- monoclinic Ga₂O₃, V(O), charge 0, on the O site with 3 Ga at 1.84 to 1.94 Å, atom: Ga with 3 O at 1.88 to 1.93 Å and 1 Ga at 2.51 Å, 1.6 Å from the defect: r2SCAN (remark: the vacancy's electrons may be shared out unevenly) Bader charge of Ga (ground state) 1.32 e, change in the Bader charge of Ga (from the perfect crystal) -0.59 e
- single O atom on a pristine freestanding h-BN monolayer: transition-state theory on rev-vdW-DF2 on r2SCAN+rVV10 geometries (remark: not checked against measurements; bonds of the sheet break open; the atom probably desorbs more easily than it passes; rough, by a factor of ten or more; no tunnelling) log10 of the rate of crossing the barrier through the sheet in s⁻¹ (from where it lands, 25 °C) -47.7, log10 of the rate of crossing the barrier through the sheet in s⁻¹ (from where it lands, 400 °C) -13.9
- Si, Nbᵢ, net spin 2 μB at charge +1 and 1 μB at charge 0: HSE06 + one-dimensional multiphonon theory (remark: the carrier changes its orbital on the way; from an extrapolated curve; other routes probably dominate; such values missed their lab check badly, and real capture can be far faster) direct multiphonon capture cross-section at 450 K (hole capture at charge 0) 4.2e-22 cm², direct multiphonon capture coefficient at 300 K (hole capture at charge 0) 3e-16 cm³/s, activation energy of the capture cross-section near 300 K (hole capture at charge 0) 0.19 eV
- Ag in Fm-3m, cubic, suspended (110)-oriented film, 3.05 nm in thickness,, 21 atomic layers, 300 K, current along [001]: RPBE on rescaled r2SCAN geometries (remark: not checked against measurements) ballistic conductance per width (Fermi level shifted by -0.2 eV) 27.3 G₀/nm, ballistic conductance per width (Fermi level shifted by -0.1 eV) 27.6 G₀/nm, ballistic conductance per width (Fermi level shifted by +0.1 eV) 29.3 G₀/nm, ballistic conductance per width (Fermi level shifted by +0.2 eV) 29.2 G₀/nm